Calculated properties

a free-standing (001) film of 12 cation layers cut from polar orthorhombic (Pca21) ZrO2, polar axis c, with 1 × (F⁻ added on the positive face and O replaced by F on the negative face) per 27 Å² cell
functional: r2SCAN+rVV10
remark: not checked against measurements
avg. F bond length (F CN = 2, positive polar face): 2.25 Å
average Bader charge on F atoms bonded to 2 cations at the positively polarized surface: -0.79 e
avg. O bond length (O CN = 2, positive polar face): 2.02 Å
average Bader charge on O atoms bonded to 2 cations at the positively polarized surface: -1.29 e
avg. O bond length (O CN = 3, positive polar face): 2.17 Å
average Bader charge on O atoms bonded to 3 cations at the positively polarized surface: -1.26 e